Crystal & System & Functional & Remark & Reaction enthalpy at 298 K [eV] \\
\hline
reaction of WF6 gas with 6 Al(CH3)3 gas to form solid tungsten, 6 Al(CH3)2F(g) and 3 C2H6(g) & - & ωB97M(2) with measured sublimation enthalpies & the same calculation in ωB97M-V missed its lab check & -7.93 \\
the reaction 1/4 [CuCl]4(g) + 1/2 N2H4(g) → Cu(s) + 1/2 NHNH(g) + HCl(g) & - & CCSD(T) with measured sublimation enthalpies & - & 0.75 \\
reaction Ni(iPr-dad)2(g) + AlH3(N(CH3)3)(g) → NiAl(s) + 2 iPr-dad(g) + N(CH3)3(g) + 3/2 H2(g) & iPr-dad: 1,4-diisopropyl-1,4-diazabutadiene & ωB97M-V with measured sublimation enthalpies and rev-vdW-DF2's formation energy of the solid & this method missed its lab check & -1.01 \\
the reaction Ru(Me-amd)2(CO)2(g) + HCHO(g) → Ru(s) + 2 C2H2(g) + 4 HCN(g) + 3 CO(g) + 6 H2(g) & Me-amd: N,N'-dimethylacetamidinate & CCSD(T) with measured sublimation enthalpies & - & 10.61 \\